First-principles data

* orthorhombic CuGeO3 (Pmma), +0.5% biaxial strain in the (001) plane: PBEsol+DMFT (remark: not the ground state) largest screened d-shell local moment in the paramagnetic phase 0.863 μ_B, largest unscreened (instantaneous) d-shell local moment 0.941 μ_B
* cubic Laves phase ScNi<sub>2</sub>: PBEsol+DMFT largest screened d-shell local moment in the paramagnetic phase 0.047 μ_B, largest unscreened (instantaneous) d-shell local moment 1.018 μ_B, quasiparticle mass enhancement 1.240
* LaRuNi (Imma): PBEsol+DMFT largest screened d-shell local moment in the paramagnetic phase 0.117 μ_B, largest unscreened (instantaneous) d-shell local moment 1.536 μ_B, quasiparticle mass enhancement 1.350
* Zr<sub>2</sub>Co<sub>3</sub>Al (#166): PBEsol+DMFT largest screened d-shell local moment in the paramagnetic phase 0.156 μ_B, largest unscreened (instantaneous) d-shell local moment 1.455 μ_B, quasiparticle mass enhancement 1.272